First-principles data

r²SCAN predicts that a (112̄0) slab of Nb₂Ta₂C₃ (slab thickness of about 8 Å, indexed in the ordered cell, Ta atoms nearest the surface replaced with V) has a density of electronic states g(E) within roughly 0.2 eV on either side of the Fermi level of 0.466 states/eV per atom, a spin polarization near E_F of 4.18 % and a maximum local spin moment of 1.189 μB.
HSE06 predicts that a lead-for-thallium substitution (Pb_Tl) in PdTl₂Cl₃Br (Amm2) (sublattice concentration 1/8) has a calculated largest E_g near the Fermi energy of 2.022 eV and a calculated E_LUMO − E_HOMO of 0.000 eV.
r²SCAN predicts that a neutral Ga interstitial in La3GaO (P4/mmm) (25-atom cell) has a density of electronic states g(E) within roughly 0.4 eV on either side of the Fermi level of 0.742 states/eV per atom.
HSE06 predicts that a lithium-for-zinc substitution (Li_Zn) in SnZnNb₄C₂ (P6̄m2) (sublattice concentration 1/4) has a substitution energy of 1.1 eV.
GGA-PBEsol predicts that Lu2PdCu (Pmc21) has an average volume per atom of 20 Å³ per atom.
HSE06 predicts that Pt₃Fe₂(100) surface (Fdd2) (4.6-Å-thick slab) has a work function Φ of 5.3 eV.
GGA-PBEsol predicts that a zinc-for-germanium substitution (Zn_Ge) in Cu₅Ge (R32) (sublattice concentration 1/4) has a density of electronic states g(E) within roughly 0.4 eV on either side of the Fermi level of 0.286 states/eV per atom.
r²SCAN+D3(BJ) predicts that a sheet of InGaSe2 (Pmm2) (2 layers) has an ionization potential (IP) of 5.8 eV.
MACE-MPA-0 (machine-learned potential) predicts that AlSc₄N₃ (P6₃/mmc) has a bulk elastic modulus of 122 GPa.
r²SCAN gives ordered Hf₀.₅Zr₀.₅Pt₆Ag (I4/mmm) a calculated band-gap energy of 0.0 eV.
HSE06 gives a mercury-for-bismuth substitution (Hg_Bi) in Bi₂Si₃O₉ (P6₃/m) (sublattice concentration 1/4) a calculated largest E_g near the Fermi energy of 3.040 eV, a calculated E_LUMO − E_HOMO of 0.212 eV, a total spin moment m_s of the cell of 1 μB and a maximum local spin moment of 0.163 μB.
rev-vdW-DF2 gives PbPd₂La₂ (P4/mbm) a density of electronic states g(E) within roughly 0.4 eV on either side of the Fermi level of 0.611 states/eV per atom.
HSE06 gives a (10-10) film of MgYAl (about 9 Å thick, with Lu for the outermost Y) a work function Φ of 3.8 eV.
HSE12s predicts that the (11-20) surface of Pd2NiAu (R-3m) (4.1 Å film) (remark: doubtful: it includes the strain energy of another functional's geometry) has a surface energy σ of 1.6 J/m2.
mBEEF gives a neutral La-on-Sb antisite in La4GaSb (C2/c) (24-atom cell, from the pure elements) (remark: doubtful: it includes the strain energy of another functional's geometry) a defect formation enthalpy ΔH_f of 3.1 eV.
rVV10 predicts that a neutral Se vacancy (site 8 of 8) in ZrTiSn2Se8 (P3m1) (48-atom cell) (remark: doubtful: the moment doesn't fit the electron count, so bands are partly filled on this k-mesh) has a total spin moment m_s of the cell of 1.111 μB and a maximum local spin moment of 0.169 μB.
LDA gives CdCN₂(112̄0) surface (R3̄m) (8.8-Å-thick slab) (remark: doubtful: it includes the strain energy of another functional's geometry) a surface energy σ of 0.6 J/m2.
MVS predicts that VTa₃(110) surface (Fm3̄m) (4.5-Å-thick slab) has a density of electronic states g(E) within roughly 0.2 eV on either side of the Fermi level of 1.374 states/eV per atom.
GGA-PBEsol gives a fluorine-for-nitrogen substitution (F_N) (site 4 of 4) in CrMo₇N₈ (P3m1) (doped with 12.5% fluorine) a density of electronic states g(E) within roughly 0.4 eV on either side of the Fermi level of 0.459 states/eV per atom.
AM05 predicts that the (010) surface of Ca3Pd2Sn3 (C2/m) (4.6 Å film) (remark: doubtful) has a density of electronic states g(E) within roughly 0.2 eV on either side of the Fermi level of 0.393 states/eV per atom.
r²SCAN+rVV10 predicts that a chlorine-for-sulfur substitution (Cl_S) (site 5 of 5) in ordered Mg₀.₄Cd₀.₄Zn₀.₂S (Imm2) (sublattice concentration 1/15) (remark: doubtful: it includes the strain energy of another functional's geometry) has a substitution energy of 1.3 eV.
WC predicts that ordered Nb₃Al₀.₅Ga₀.₅ (Pm3̄) (remark: doubtful: it includes the strain energy of another functional's geometry) has a mixing energy relative to Nb₃Al and Nb₃Ga in the Pm3̄n structure of -3.090 meV per atom.
HSE06 gives Ni₂Ca₂Ge(010) surface (C2/c) (11.0-Å-thick slab) (remark: doubtful: it includes the strain energy of another functional's geometry) a surface energy σ of 1.0 J/m2.
HISS gives Co₂RhRb₂S₄(110) surface (Fmmm) (9.8-Å-thick slab) an ionization potential (IP) of 4.5 eV.
r²SCAN predicts that a germanium-for-oxygen substitution (Ge_O) (site 5 of 5) in β-V₂O₅ (sublattice concentration 1/20) has a total spin moment m_s of the cell of 4 μB.
GGA-PBEsol gives a scandium-for-nickel substitution (Sc_Ni) in Cu3Au-type Ni₃Pt (sublattice concentration 1/24) (remark: doubtful) a total spin moment m_s of the cell of 16.3 μB.
HSE06 predicts that Ag substituting for Pd (site 4 of 4) in Zr2Pd9Zn (P4/mmm) (1 in 36) has a density of electronic states g(E) within roughly 0.4 eV on either side of the Fermi level of 0.241 states/eV per atom.
GAM predicts that InBiSe₃ (Pnma) has a directional harmonic mean hole mass ⟨1/m_h*⟩⁻¹ of 1.102 m_0.
r²SCAN+D3(BJ) gives a neutral platinum-on-zirconium antisite defect (Pt_Zr) in PtZrSSe₃ (Pm) (24-atom host supercell) a calculated largest E_g near the Fermi energy of 0.511 eV and a calculated E_LUMO − E_HOMO of 0.511 eV.
GGA-PBEsol predicts that AuCsSe₂S (C2/c) (remark: without LO-TO splitting) has a top zone-centre optical mode of 313 cm⁻¹.
r²SCAN predicts that a neutral missing gold atom (V_Au) in AuPdCa₂ (P4/mmm) (32-atom host supercell) has a density of electronic states g(E) within roughly 0.4 eV on either side of the Fermi level of 0.439 states/eV per atom.
r²SCAN predicts that a neutral silicon-on-germanium antisite defect (Si_Ge) (site 7 of 8) in ordered Sn₀.₁₈₇₅Si₀.₃₁₂₅Ge₀.₅ (R3m) (48-atom host supercell) has a mean outward NN displacement Δr around the defect of -0.036 Å and a largest displacement of a host atom of 0.040 Å.